Calculated properties

compound, space group, case, functional, remark, result
GaN (gallium(III) nitride), -, "calcium at the gallium position neighboring a gallium interstitial, minimum-energy configuration at every charge state", HSE06, not checked against measurements, "lowest principal elastic dipole moment at charge +2 and EF = Ev (positive sign: defect expands the lattice) 24.6 eV; P2 (principal elastic dipole components ordered P1 ≤ P2 ≤ P3, positive = expansive), q = +2, EF = E_VBM 26.3 eV; highest elastic dipole principal value for the defect with charge +2, Fermi level at the top of the valence band (expansion positive) 28.3 eV"
Cu2O, Pn-3m, "Zn on Cu's site next to interstitial H, in its lowest form at each charge", HSE06, the supercell may bias an open shell's anisotropy; not checked against measurements, "lowest principal elastic dipole moment at charge -1 and EF = Ev (positive sign: defect expands the lattice) -3.8 eV; P2 (principal elastic dipole components ordered P1 ≤ P2 ≤ P3, positive = expansive), q = -1, EF = E_VBM -2.0 eV; highest elastic dipole principal value for the defect with charge -1, Fermi level at the top of the valence band (expansion positive) 1.5 eV"
3C-carborundum, F-43m, "oxygen at the carbon position neighboring a vacancy on the silicon sublattice, minimum-energy configuration at every charge state", r2SCAN, not checked against measurements, "lowest principal elastic dipole moment at charge +1 and EF = Ev (positive sign: defect expands the lattice) -4.6 eV; P2 (principal elastic dipole components ordered P1 ≤ P2 ≤ P3, positive = expansive), q = +1, EF = E_VBM -1.9 eV; highest elastic dipole principal value for the defect with charge +1, Fermi level at the top of the valence band (expansion positive) 7.1 eV"
Si (elemental silicon), -, "platinum on a lattice site neighboring oxygen in an interstitial position, minimum-energy configuration at every charge state", HSE06, -, "lowest principal elastic dipole moment at charge -1 and EF = Ev (positive sign: defect expands the lattice) -2.9 eV; P2 (principal elastic dipole components ordered P1 ≤ P2 ≤ P3, positive = expansive), q = -1, EF = E_VBM 2.3 eV; highest elastic dipole principal value for the defect with charge -1, Fermi level at the top of the valence band (expansion positive) 19.4 eV"
alpha-quartz silicon dioxide, P3221, "sulfur at the oxygen position neighboring zirconium at the silicon position, minimum-energy configuration at every charge state", HSE06, not checked against measurements, lowest eigenvalue of the elastic dipole tensor in charge state 0 (positive for lattice expansion) 2.6 eV; intermediate eigenvalue of the elastic dipole tensor in charge state 0 (positive for lattice expansion) 8.5 eV; largest principal value of the elastic dipole tensor in charge state 0 (positive for lattice expansion) 15.8 eV
monoclinic hafnium dioxide, -, "fluorine at the oxygen position neighboring yttrium at the hafnium position, minimum-energy configuration at every charge state", r2SCAN, not checked against measurements, lowest eigenvalue of the elastic dipole tensor in charge state 0 (positive for lattice expansion) 5.6 eV; intermediate eigenvalue of the elastic dipole tensor in charge state 0 (positive for lattice expansion) 8.7 eV; largest principal value of the elastic dipole tensor in charge state 0 (positive for lattice expansion) 12.5 eV
cubic Sc2O3, Ia-3, "Zr on Sc's site next to a vacancy of Sc, in the lowest form on its migration path", HSE06, a rival form or path lies close; not checked against measurements, "lowest principal elastic dipole moment at charge -2 and EF = Ev (positive sign: defect expands the lattice) 7.4 eV; P2 (principal elastic dipole components ordered P1 ≤ P2 ≤ P3, positive = expansive), q = -2, EF = E_VBM 8.4 eV; highest elastic dipole principal value for the defect with charge -2, Fermi level at the top of the valence band (expansion positive) 15.8 eV"
ZnO (zinc(II) oxide), -, "silver at the zinc position neighboring a vacancy on the oxygen sublattice, minimum-energy configuration at every charge state", HSEsol, not checked against measurements, "lowest principal elastic dipole moment at charge -1 and EF = Ev (positive sign: defect expands the lattice) -4.7 eV; P2 (principal elastic dipole components ordered P1 ≤ P2 ≤ P3, positive = expansive), q = -1, EF = E_VBM -4.5 eV; highest elastic dipole principal value for the defect with charge -1, Fermi level at the top of the valence band (expansion positive) -2.7 eV"
α-Al2O3, R-3c, "C on Al's site next to interstitial H, in its lowest form at each charge", DD-r2SCAN, not checked against measurements, lowest eigenvalue of the elastic dipole tensor in charge state 0 (positive for lattice expansion) -4.1 eV; intermediate eigenvalue of the elastic dipole tensor in charge state 0 (positive for lattice expansion) -4.1 eV; largest principal value of the elastic dipole tensor in charge state 0 (positive for lattice expansion) 15.4 eV
GaAs (gallium(III) arsenide), -, "arsenic on the gallium site neighboring tellurium at the arsenic position, minimum-energy configuration at every charge state", DD-r2SCAN, -, "lowest principal elastic dipole moment at charge +1 and EF = Ev (positive sign: defect expands the lattice) 6.2 eV; P2 (principal elastic dipole components ordered P1 ≤ P2 ≤ P3, positive = expansive), q = +1, EF = E_VBM 6.2 eV; highest elastic dipole principal value for the defect with charge +1, Fermi level at the top of the valence band (expansion positive) 11.0 eV"
β-gallia, -, "iron at the gallium position neighboring lithium at the gallium position, minimum-energy configuration at every charge state", DD-r2SCAN, the supercell may bias an open shell's anisotropy; not checked against measurements, lowest eigenvalue of the elastic dipole tensor in charge state 0 (positive for lattice expansion) -1.7 eV; intermediate eigenvalue of the elastic dipole tensor in charge state 0 (positive for lattice expansion) 0.7 eV; largest principal value of the elastic dipole tensor in charge state 0 (positive for lattice expansion) 1.9 eV
MgO (magnesia), -, "gallium at the magnesium position neighboring nitrogen at the oxygen position, minimum-energy configuration at every charge state", DD-r2SCAN, the pair may not be bound; the supercell may bias an open shell's anisotropy; not checked against measurements, "lowest principal elastic dipole moment at charge +2 and EF = Ev (positive sign: defect expands the lattice) 4.8 eV; P2 (principal elastic dipole components ordered P1 ≤ P2 ≤ P3, positive = expansive), q = +2, EF = E_VBM 6.8 eV; highest elastic dipole principal value for the defect with charge +2, Fermi level at the top of the valence band (expansion positive) 6.8 eV"
CaF2, Fm-3m, "interstitial Ni, in the lowest form on its migration path", PBEsol, not checked against measurements, lowest eigenvalue of the elastic dipole tensor in charge state 0 (positive for lattice expansion) 7.2 eV; intermediate eigenvalue of the elastic dipole tensor in charge state 0 (positive for lattice expansion) 13.0 eV; largest principal value of the elastic dipole tensor in charge state 0 (positive for lattice expansion) 16.8 eV
wurtzite beryllia, -, "platinum in an interstitial position, ground-state configuration along the migration path", r2SCAN, a rival form or path lies close; not checked against measurements, lowest eigenvalue of the elastic dipole tensor in charge state 0 (positive for lattice expansion) 29.9 eV; intermediate eigenvalue of the elastic dipole tensor in charge state 0 (positive for lattice expansion) 31.4 eV; largest principal value of the elastic dipole tensor in charge state 0 (positive for lattice expansion) 47.1 eV
GaP (gallium(III) phosphide), -, "nickel in an interstitial position, ground-state configuration along the migration path", PBEsol, not checked against measurements, lowest eigenvalue of the elastic dipole tensor in charge state 0 (positive for lattice expansion) 2.1 eV; intermediate eigenvalue of the elastic dipole tensor in charge state 0 (positive for lattice expansion) 2.1 eV; largest principal value of the elastic dipole tensor in charge state 0 (positive for lattice expansion) 3.9 eV
alpha-quartz germanium oxide, P3121, "nitrogen at the oxygen position neighboring yttrium at the germanium position, minimum-energy configuration at every charge state", HSE06, the pair may not be bound; the supercell may bias an open shell's anisotropy; not checked against measurements, "lowest principal elastic dipole moment at charge -1 and EF = Ev (positive sign: defect expands the lattice) 2.5 eV; P2 (principal elastic dipole components ordered P1 ≤ P2 ≤ P3, positive = expansive), q = -1, EF = E_VBM 6.1 eV; highest elastic dipole principal value for the defect with charge -1, Fermi level at the top of the valence band (expansion positive) 11.0 eV"